First-principles data

DFT (PBEsol) run on orthorhombic Ag3Au3In2 (No. 25) finished: E_f = 0.0 eV/atom